Simulation summary

With DFT (r2SCAN), we obtain for an O atom (bonded to 1 In, 1 Ga and 1 Zn; to 2 In, 1 Ga and 1 Zn without the defect; 1.54 Å from the defect) at interstitial H (charge +1; as a hydroxyl; nearest metals In at 2.3 Å, In at 2.6 Å, In at 2.7 Å, In at 2.7 Å and Ga at 3.0 Å) in amorphous mixed oxide of indium, gallium and zinc in the atomic proportions 2:2:1 (remark: not checked against measurements; a learned potential made the glass; includes a lasting rearrangement of the glass; without the cell's charged background, about 0.2 eV higher per unit of positive charge; with the core hole its sign may differ) an initial-state ΔBE(O 1s) vs. the O mean in the defect-free film of -0.04 eV and an initial-state O 1s core-level shift (CLS) from the same atom's binding energy in the pristine structure of 0.09 eV. With DFT (r2SCAN), we obtain for an O atom (bonded to 1 In, 1 Ga and 2 Zn; to 2 In and 1 Zn without the defect; 3.45 Å from the defect) at interstitial H (charge -1; as a hydroxyl; nearest metals Zn at 2.1 Å, Ga at 2.4 Å, In at 2.5 Å, Zn at 2.6 Å and Zn at 2.7 Å) in amorphous InGaZnO4 (remark: not checked against measurements; a learned potential made the glass; metals trap two of the electrons, and in HSE06 such forms are almost never as stable as charge +1; includes a lasting rearrangement of the glass; without the cell's charged background, about 0.2 eV higher per unit of positive charge; with the core hole its sign may differ) an initial-state ΔBE(O 1s) vs. the O mean in the defect-free film of 0.07 eV and an initial-state O 1s core-level shift (CLS) from the same atom's binding energy in the pristine structure of 0.40 eV. With DFT (r2SCAN), we obtain for an O atom (bonded to 3 In and 1 Zn; 2.74 Å from the defect) at an O vacancy (charge +2; the missing O was bonded to 3 In and 2 Zn; nearest metals Zn at 2.2 Å, In at 2.4 Å, In at 2.4 Å, Zn at 2.4 Å and In at 2.6 Å) in amorphous In-Zn oxide (In:Zn = 1:2) (remark: not checked against measurements; a learned potential made the glass; without the cell's charged background, about 0.2 eV higher per unit of positive charge; with the core hole its sign may differ) an initial-state ΔBE(O 1s) vs. the O mean in the defect-free film of 0.17 eV and an initial-state O 1s core-level shift (CLS) from the same atom's binding energy in the pristine structure of 0.47 eV. Calculations on an O atom (bonded to 4 In; 2.72 Å from the defect) at an O vacancy (charge 0; the missing O was bonded to 4 In; nearest metals In at 1.6 Å, In at 1.8 Å, In at 2.4 Å, In at 2.5 Å and In at 3.7 Å) in In$_{2}$O$_{3}$ in the amorphous phase with DFT (r2SCAN) (remark: not checked against measurements; a learned potential made the glass; with the core hole its sign may differ) yield an initial-state ΔBE(O 1s) vs. the O mean in the defect-free film of -0.11 eV and an initial-state O 1s core-level shift (CLS) from the same atom's binding energy in the pristine structure of 0.11 eV. Calculations on an O atom (bonded to 1 In, 1 Ga and 1 Zn; 2.69 Å from the defect) at an O vacancy (charge 0; the missing O was bonded to 1 In and 2 Ga; nearest metals In at 1.5 Å, Ga at 1.7 Å, Ga at 2.8 Å, Zn at 3.2 Å and Zn at 3.3 Å) in amorphous mixed oxide of indium, gallium and zinc in the atomic proportions 2:1:1 with DFT (r2SCAN) (remark: not checked against measurements; a learned potential made the glass; with the core hole its sign may differ) yield an initial-state ΔBE(O 1s) vs. the O mean in the defect-free film of -0.29 eV and an initial-state O 1s core-level shift (CLS) from the same atom's binding energy in the pristine structure of -0.03 eV. Calculations on interstitial H (charge +1) in amorphous Ga-Zn-O with Ga:Zn = 5:1 with DFT (r2SCAN) (remark: not checked against measurements; a learned potential made the glass; without the cell's charged background, about 0.2 eV higher per unit of positive charge; with the core hole its sign may differ; some sites include a lasting rearrangement of the glass) yield an initial-state O 1s core-level shift (CLS) in binding energy versus the same atoms in the pristine host, averaged first over non-OH O within a 4 Å radius of the defect and then over 8 defect sites of 0.10 eV, an initial-state O 1s ⟨E$_{B}$(with defect) − E$_{B}$(without defect)⟩ over the same non-OH O atoms within 4 Å of the defect (minimum of 8 sites) of -0.13 eV and a maximum over 8 defect sites of the mean initial-state O 1s core-level binding-energy shift of non-hydroxyl O atoms within 4 Å of the defect, relative to the same atoms without the defect of 0.31 eV. Calculations on an O atom (bonded to 2 Ga and 1 Zn; 3.62 Å from the defect) at interstitial H (charge -1; as a hydroxyl; nearest metals Ga at 2.5 Å, Zn at 2.8 Å, In at 2.9 Å, Ga at 3.0 Å and Zn at 3.3 Å) in amorphous In-Ga-Zn oxide (In:Ga:Zn = 1:1:2) with DFT (r2SCAN) (remark: not checked against measurements; a learned potential made the glass; metals trap two of the electrons, and in HSE06 such forms are almost never as stable as charge +1; includes a lasting rearrangement of the glass; without the cell's charged background, about 0.2 eV higher per unit of positive charge; with the core hole its sign may differ) yield an initial-state ΔBE(O 1s) vs. the O mean in the defect-free film of 0.07 eV and an initial-state O 1s core-level shift (CLS) from the same atom's binding energy in the pristine structure of -0.09 eV. Calculations on an O atom (bonded to 3 Ga; 3.27 Å from the defect) at an O vacancy holding one H (charge -1; as H on metal; the missing O was bonded to 2 Ga and 1 Zn; nearest metals Ga at 1.4 Å, Zn at 1.5 Å, Ga at 2.1 Å, Zn at 3.1 Å and Ga at 3.3 Å) in amorphous Ga-Zn-O with Ga:Zn = 2:1 with DFT (r2SCAN) (remark: not checked against measurements; a learned potential made the glass; metals trap two of the electrons, and in HSE06 such forms are almost never as stable as charge +1; without the cell's charged background, about 0.2 eV higher per unit of positive charge; with the core hole its sign may differ) yield an initial-state ΔBE(O 1s) vs. the O mean in the defect-free film of 0.73 eV and an initial-state O 1s core-level shift (CLS) from the same atom's binding energy in the pristine structure of -0.17 eV.